At the harmonic transition-state theory on optB88-vdW//rev-vdW-DF2 level, the reaction Ru(CH3C(O)CHC(CH2)O)(acac)(CO)2* → Ru(acac)(CO)2* + CH3C(O)CHC(CH2)O* on Ru(0001) (acac: acetylacetonate) (remark: the same calculation in rev-vdW-DF2 missed its lab check on barriers; the barrier may be far too high, as the top wasn't joined to the reactant; no saddle, as the path falls straight to the products) shows a log10 kf(200 °C) in s⁻¹ of 7.3, a log10 kf(300 °C) in s⁻¹ of 8.3 and a log10 kf(400 °C) in s⁻¹ of 8.9.

According to harmonic transition-state theory on optB88-vdW//rev-vdW-DF2, the reaction Mo(cyclo[CCHCHCHCH])(Cp)* → Mo(Cp)* + cyclo[CCHCHCHCH]* on Mo/N-terminated β-Mo2N(001) (remark: the same calculation in rev-vdW-DF2 missed its lab check on barriers; an adsorbate's ring lies on the surface, and has nearly left its metal; the saddle has no imaginary mode on a rigid slab; the barrier may be too low, as DFT didn't follow the whole path; the barrier may be far too high, as the path may not begin at the reactant's lowest pose) has a log10 kf(200 °C) in s⁻¹ of -0.2, a log10 kf(300 °C) in s⁻¹ of 2.3 and a log10 kf(400 °C) in s⁻¹ of 4.0.

According to harmonic transition-state theory on r2SCAN+rVV10//rev-vdW-DF2, CHCHCCO(a) → CHCHC(a) + CO(a) on the rhodium (100) surface (remark: the same calculation in rev-vdW-DF2 missed its lab check on barriers) has a log10 kf(200 °C) in s⁻¹ of 8.1, a log10 kf(300 °C) in s⁻¹ of 9.0, a log10 kf(400 °C) in s⁻¹ of 9.6 and a base-10 logarithm of the per-site reverse rate constant in s⁻¹ at 300 °C and unit coverages of 2.3.

According to harmonic transition-state theory on rev-vdW-DF2, the decomposition of WOCl4* to WOCl3* + Cl* over silicon-terminated tetragonal WSi2(112) with preadsorbed tungsten (18.5 atoms/nm²) (1.24 nm² cell) (remark: this method missed its lab check on clean surfaces' barriers; an adsorbed state may be short-lived; it may split as it lands; the layer is metastable; may be too fast, as any rise to the separated fragments isn't counted; further bonds break past the saddle) has a log10 kf(200 °C) in s⁻¹ of 11.5, a log10 kf(300 °C) in s⁻¹ of 11.7 and a log10 kf(400 °C) in s⁻¹ of 11.9.

According to harmonic transition-state theory on optB88-vdW//rev-vdW-DF2, the surface step Co(CO)4(ads) → Co(CO)3(ads) + CO(ads) on Al/Co-terminated CoAl(110) with a preadsorbed C2H5 coverage of 3.3 nm⁻² (0.91 nm² cell) (remark: the same calculation in rev-vdW-DF2 missed its lab check on clean surfaces' barriers; it may split as it lands; the barrier may be too high, as the path starts above the reactants' lowest state; may be too fast, as any rise to the separated fragments isn't counted) has a log10 kf(200 °C) in s⁻¹ of 3.6, a log10 kf(300 °C) in s⁻¹ of 5.1 and a log10 kf(400 °C) in s⁻¹ of 6.2.

At the harmonic transition-state theory on rev-vdW-DF2 level, the reaction vtms* → Si(CH3)2(CHCH2)* + CH3* on Al/Cu-terminated η2-CuAl(001) (axes b < c < a) (vtms: vinyltrimethylsilane, SiC5H12) (remark: this method missed its lab check on barriers) shows a log10 kf(200 °C) in s⁻¹ of -3.9, a log10 kf(300 °C) in s⁻¹ of -1.0, a log10 kf(400 °C) in s⁻¹ of 1.0, a base-10 logarithm of the per-site reverse rate constant in s⁻¹ at 300 °C and unit coverages of -2.7 and a log10 of the fraction of gas-phase collisions with the surface that lead to reaction at 300 °C of -4.7.

At the harmonic transition-state theory on r2SCAN+rVV10//rev-vdW-DF2 level, the reaction CoH(PF3)3* → CoH(PF3)2* + PF3* on Co/Si-terminated CoSi2(110) (remark: the same calculation in rev-vdW-DF2 missed its lab check on barriers) shows a log10 kf(200 °C) in s⁻¹ of 2.7, a log10 kf(300 °C) in s⁻¹ of 4.6, a log10 kf(400 °C) in s⁻¹ of 5.9 and a base-10 logarithm of the per-site reverse rate constant in s⁻¹ at 300 °C and unit coverages of -0.8.

According to harmonic transition-state theory on rev-vdW-DF2, the reaction Ni(CH3N(CH3)CH2C(CH3)O)(dmap)* → Ni(dmap)* + CH3N(CH3)CH2C(CH3)O* on Ni/Si-terminated NiSi(010) (axes b < a < c) (dmap: 1-dimethylamino-2-propoxide) (remark: this method missed its lab check on barriers; the saddle has no imaginary mode on a rigid slab; the surface itself rearranges; an earlier saddle may be higher) has a log10 kf(200 °C) in s⁻¹ of 9.9, a log10 kf(300 °C) in s⁻¹ of 10.6, a log10 kf(400 °C) in s⁻¹ of 11.1 and a base-10 logarithm of the per-site reverse rate constant in s⁻¹ at 300 °C and unit coverages of -7.7.

According to harmonic transition-state theory on optB88-vdW//rev-vdW-DF2, the decomposition of SiBr2I* to SiBr2* and I* on the Sc/Si-terminated (010) surface of ScSi indexed with c < a < b (remark: the same calculation in rev-vdW-DF2 missed its lab check on barriers; the saddle is mainly another motion than the bond's breaking; further bonds break past the saddle) has a log10 kf(200 °C) in s⁻¹ of 11.9, a log10 kf(300 °C) in s⁻¹ of 12.0, a log10 kf(400 °C) in s⁻¹ of 12.1 and a base-10 logarithm of the per-site reverse rate constant in s⁻¹ at 300 °C and unit coverages of 0.0.

According to harmonic transition-state theory on r2SCAN+rVV10//rev-vdW-DF2, MoO2Cl2(ads) → MoO2Cl(ads) + Cl(ads) on Si-terminated tetragonal MoSi2(112), CH3-precovered at 6.5 nm⁻² (1.24 nm² cell) (remark: the same calculation in rev-vdW-DF2 missed its lab check on clean surfaces' barriers; the surface itself rearranges; the layer rearranges into a higher form than its reference, and a lower one may exist; it may split as it lands; the layer has a lower arrangement that the search missed; may include a further rebuilding of the surface; may be too fast, as any rise to the separated fragments isn't counted) has a log10 kf(200 °C) in s⁻¹ of 10.6, a log10 kf(300 °C) in s⁻¹ of 11.0 and a log10 kf(400 °C) in s⁻¹ of 11.2.

At the harmonic transition-state theory on RPBE//rev-vdW-DF2 level, AlHCl(ads) → AlH(ads) + Cl(ads) on Al/Cu-terminated θ-CuAl2(101) shows a log10 kf(200 °C) in s⁻¹ of 7.6, a log10 kf(300 °C) in s⁻¹ of 8.4, a log10 kf(400 °C) in s⁻¹ of 9.0 and a base-10 logarithm of the per-site reverse rate constant in s⁻¹ at 300 °C and unit coverages of 9.5.

According to harmonic transition-state theory on RPBE//rev-vdW-DF2, CH3OH* decomposition to CH3O* and H* on the (111) face of iridium carrying 1.9 acetylacetonate groups per square nanometer (1.61 nm² cell, acac: acetylacetonate) (remark: the barrier may be too high, as the path starts above the reactants' lowest state; the reactant is unbound in this method, so this means little) has a log10 kf(200 °C) in s⁻¹ of 8.7, a log10 kf(300 °C) in s⁻¹ of 9.5 and a log10 kf(400 °C) in s⁻¹ of 10.1.

At the harmonic transition-state theory on RPBE//rev-vdW-DF2 level, the reaction Al(CH3)2Cl* → Al(CH3)2* + Cl* on Al-terminated Al3Ta(110) precovered with 8.6 C per nm² (1.4 nm² cell) (remark: the surface itself rearranges; an adsorbed state may be short-lived; it may split as it lands; the layer has a lower arrangement that the search missed; may include a further rebuilding of the surface; further bonds break past the saddle) shows a log10 kf(200 °C) in s⁻¹ of 7.8, a log10 kf(300 °C) in s⁻¹ of 8.7 and a log10 kf(400 °C) in s⁻¹ of 9.4.

According to harmonic transition-state theory on optB88-vdW//rev-vdW-DF2, CHCHCHCHCCH* dissociation into CHCHCHCH* and CHC* on the Hf/N-terminated HfN(100) surface (remark: the same calculation in rev-vdW-DF2 missed its lab check on barriers; a much lower path may exist) has a log10 kf(200 °C) in s⁻¹ of 0.4, a log10 kf(300 °C) in s⁻¹ of 2.6, a log10 kf(400 °C) in s⁻¹ of 4.2 and a base-10 logarithm of the per-site reverse rate constant in s⁻¹ at 300 °C and unit coverages of 6.8.

At the harmonic transition-state theory on RPBE//rev-vdW-DF2 level, the reaction ScCp3* → ScCp2* + (Cp)* on Al/Sc-terminated Al3Sc(111) precovered with 2.5 CH3CH(CH2)CH3 per nm² (2.03 nm² cell) (remark: the barrier may be too high, as the path starts above the reactants' lowest state; only an estimate, as no saddle converged; may be too fast, as any rise to the separated fragments isn't counted; the reactant is unbound in this method, so this means little) shows a log10 kf(200 °C) in s⁻¹ of -1.4, a log10 kf(300 °C) in s⁻¹ of 1.0 and a log10 kf(400 °C) in s⁻¹ of 2.7.

At the harmonic transition-state theory on RPBE//rev-vdW-DF2 level, the reaction NiCp(NO)* → Ni(Cp)* + NO* on Al/Ni-terminated NiAl(110) precovered with 10.7 H per nm² (0.94 nm² cell) (remark: the layer rearranges into a higher form than its reference, and a lower one may exist; the barrier may be too high, as the path starts above the reactants' lowest state; may be too fast, as any rise to the separated fragments isn't counted) shows a log10 kf(200 °C) in s⁻¹ of 2.4, a log10 kf(300 °C) in s⁻¹ of 4.3 and a log10 kf(400 °C) in s⁻¹ of 5.6.

At the harmonic transition-state theory on optB88-vdW//rev-vdW-DF2 level, the dissociation SiH3Cl* → SiH3* + Cl* on the mixed Ru/Si-terminated RuSi(110) surface (CsCl structure) precovered with 6.2 CO per nm² (0.97 nm² cell) (remark: the same calculation in rev-vdW-DF2 missed its lab check on clean surfaces' barriers; it may split as it lands) shows a log10 kf(200 °C) in s⁻¹ of 4.0, a log10 kf(300 °C) in s⁻¹ of 5.5 and a log10 kf(400 °C) in s⁻¹ of 6.5.

At the harmonic transition-state theory on RPBE//rev-vdW-DF2 level, the reaction Co(iPr-amd)2* → Co(CH3CH(CH2)NC(CH3)NCH(CH3)CH3)(iPr-amd)* + H* on Co/Si-terminated CoSi(100) precovered with 2.6 CH3 per nm² (1.56 nm² cell, iPr-amd: N,N'-diisopropylacetamidinate) (remark: a bond is so stretched that an adsorbate may be little more than its pieces; may be too fast, as any rise to the separated fragments isn't counted; may be bound too weakly, as this method favours another spin; the reactant is unbound in this method, so this means little) shows a log10 kf(200 °C) in s⁻¹ of 2.2, a log10 kf(300 °C) in s⁻¹ of 4.1 and a log10 kf(400 °C) in s⁻¹ of 5.5.

At the harmonic transition-state theory on r2SCAN+rVV10//rev-vdW-DF2 level, the reaction SiI3OCH(CH3)2* → CH3CH(CH3)O* + SiI3* on Si/Ti-terminated Ti5Si3(0001) (remark: the same calculation in rev-vdW-DF2 missed its lab check on barriers; run without spin, with rev-vdW-DF2's change with spin added; the program warned about an electronic state; an adsorbate has partly split; it probably has a faster way to split; further bonds break past the saddle) shows a log10 kf(200 °C) in s⁻¹ of 6.1, a log10 kf(300 °C) in s⁻¹ of 7.3 and a log10 kf(400 °C) in s⁻¹ of 8.2.

According to harmonic transition-state theory on rev-vdW-DF2, the surface reaction SiI2OCH(CH3)2* → CH3CH(CH3)O* + SiI2* on C54 TiSi2(131) (Si/Ti termination, a < b < c setting) (remark: this method missed its lab check on barriers; further bonds break past the saddle) has a log10 kf(200 °C) in s⁻¹ of 7.9, a log10 kf(300 °C) in s⁻¹ of 8.8, a log10 kf(400 °C) in s⁻¹ of 9.4 and a base-10 logarithm of the per-site reverse rate constant in s⁻¹ at 300 °C and unit coverages of 7.0.

According to harmonic transition-state theory on RPBE//rev-vdW-DF2, CH3OH* → CH3O* + H* on Cp-precovered Mo(321) (2.4 Cp/nm²) (1.67 nm² cell) (remark: the layer has a lower arrangement that the search missed; the reactant is unbound in this method, so this means little) has a log10 kf(200 °C) in s⁻¹ of 10.2, a log10 kf(300 °C) in s⁻¹ of 10.7 and a log10 kf(400 °C) in s⁻¹ of 11.1.

According to harmonic transition-state theory on optB88-vdW//rev-vdW-DF2, the reaction SiF3N(CH3)2* → SiF2N(CH3)2* + F* on Si-terminated ZrSi2(021) (axes c < a < b) (remark: the same calculation in rev-vdW-DF2 missed its lab check on barriers) has a log10 kf(200 °C) in s⁻¹ of 7.9, a log10 kf(300 °C) in s⁻¹ of 8.7, a log10 kf(400 °C) in s⁻¹ of 9.2, a base-10 logarithm of the per-site reverse rate constant in s⁻¹ at 300 °C and unit coverages of 3.0 and a log10 of the fraction of gas-phase collisions with the surface that lead to reaction at 300 °C of -3.0.

According to harmonic transition-state theory on rev-vdW-DF2, CH3C(O)O(ads) → CH3CO(ads) + O(ads) on the Pt(111) surface (remark: this method missed its lab check on barriers) has a log10 kf(200 °C) in s⁻¹ of -3.0, a log10 kf(300 °C) in s⁻¹ of -0.4, a log10 kf(400 °C) in s⁻¹ of 1.5 and a base-10 logarithm of the per-site reverse rate constant in s⁻¹ at 300 °C and unit coverages of 5.1.

At the harmonic transition-state theory on r2SCAN+rVV10//rev-vdW-DF2 level, AlI3(ad) → AlI2(ad) + I(ad) on Al/Rh-terminated RhAl(110) precovered with PF3 at 3.0 × 10¹⁴ cm⁻² (1.01 nm² cell) (remark: the same calculation in rev-vdW-DF2 missed its lab check on clean surfaces' barriers; a bond is so stretched that an adsorbate may be little more than its pieces; an adsorbed state may be short-lived; it may split as it lands; the layer rearranges into a higher form than its reference, and a lower one may exist; no saddle, as the path falls straight to the products; may be too fast, as any rise to the separated fragments isn't counted) shows a log10 kf(200 °C) in s⁻¹ of 10.4, a log10 kf(300 °C) in s⁻¹ of 10.8 and a log10 kf(400 °C) in s⁻¹ of 11.0.